[DFT (PBE)] WMn2Al (Fm-3m, No. 225): mass per unit volume = 10.41 g cm⁻³, mean nearest-neighbour distance = 2.552 Å, lattice parameter a = 5.893 Å, average Mn-site bond length (8 nearest neighbors) = 2.552 Å